{"compound": "dimethylaluminium chloride adsorbed on adsorbate-free Cu(110)", "system": "molecular adsorption, coverage 0.93 nm⁻²", "method": "r2SCAN+rVV10", "shortest Al(adsorbate)-Cu(surface) bond length [Å]": 2.50, "shortest Cl(adsorbate)-Cu(surface) bond length [Å]": 2.32, "shortest C(adsorbate)-Cu(surface) bond length [Å]": 2.26, "largest Δd(Al-Cl) on adsorption [Å]": 0.310, "largest Δd(Al-C) on adsorption [Å]": 0.099, "largest Δd(C-H) on adsorption [Å]": 0.016}
{"compound": "Al(CH3)2 adsorbed on Al-terminated θ-CuAl2(001) precovered with 21.9 Cu per nm²", "system": "1.46 nm² cell", "method": "rev-vdW-DF2", "remark": "the surface itself rearranges; the layer rearranges into a lower form than its reference; an adsorbed state may be short-lived; the layer has a lower arrangement that the search missed; the layer is metastable", "shortest adsorbate-to-substrate Al–Cu bond distance [Å]": 2.45, "shortest adsorbate-to-substrate C–Cu bond distance [Å]": 2.27, "longest Al–C bond in the adsorbed species [Å]": 2.04, "longest C–H bond in the adsorbed species [Å]": 1.12}